Calculated properties

With r2SCAN+rVV10//rev-vdW-DF2, we obtain for the reaction Rh(CH2CHCH2)(CO)2* → Rh(CH2CHCH2)(CO)* + CO* on Rh(211) precovered with 7.5 O per nm² (1.07 nm² cell) (remark: the same calculation in rev-vdW-DF2 missed its lab check on clean surfaces' barriers; the layer rearranges into a higher form than its reference, and a lower one may exist; the slab's lower magnetic state isn't used; it binds differently on the clean surface) a difference in gas-referenced transition-state energy between the covered and clean surfaces (covered − clean) of 2.19 eV.
Calculations on the reaction chd* → cyclo[CH2CHCHCHCHCH]* + H* on Ir(111) precovered with 1.9 (Cp) per nm² (1.61 nm² cell, chd: 1,3-cyclohexadiene) with RPBE//rev-vdW-DF2 (remark: the layer has a lower arrangement that the search missed; the clean surface's cell may differ in width) yield a difference in gas-referenced transition-state energy between the covered and clean surfaces (covered − clean) of 0.82 eV.
With rev-vdW-DF2, we obtain for the reaction Mo(PhEt)2* → Mo(cyclo[C(CHCH3)CHCHCHCHCH])(PhEt)* + H* on Mo(321) precovered with 0.6 PhEt per nm² (1.67 nm² cell, PhEt: ethylbenzene) (remark: this method missed its lab check on clean surfaces' barriers; it binds differently on the clean surface) a difference in gas-referenced transition-state energy between the covered and clean surfaces (covered − clean) of 0.33 eV.
Calculations on N(CH3)2* → CH3NCH2* + H* on C-precovered, Si-terminated Mo3Si(110) (8.9 C/nm²) (slab cell with a surface area of 1.35 nm²) with optB88-vdW//rev-vdW-DF2 (remark: the same calculation in rev-vdW-DF2 missed its lab check on clean surfaces' barriers; the barrier may be too high, as the path starts above the reactants' lowest state; the surface itself rearranges; the layer rearranges into a higher form than its reference, and a lower one may exist; may include a further rebuilding of the surface) yield a difference in gas-referenced transition-state energy between the covered and clean surfaces (covered − clean) of 0.07 eV.